Simulation summary

| Formula | Symmetry | Case | Method | Remark | Result |
|---|---|---|---|---|---|
| rhombohedral VNb5N6 | R32, no. 155 | - | GGA-PBEsol | - | calculated band-gap energy 0.00 eV |
| tetragonal LaCoGa5 | P4/mmm, no. 123 | - | GGA-PBEsol | - | mean density of states in a window of roughly ±0.2 eV centred on EF 0.346 states/eV per atom |
| trigonal Ga5AlP4As2 | P3m1, no. 156 | +2% uniaxial strain along [11-20], other dimensions held | GFN1-xTB (tight binding) | - | energy relative to the unstrained structure 2.534 meV/atom; uniaxial stress σ (positive in tension) 1.677 GPa |
| tetragonal V2MoCu | P4/nmm, no. 129 | - | HSE | doubtful: it includes the strain energy of another functional's geometry | ΔHf -0.01 eV atom⁻¹ |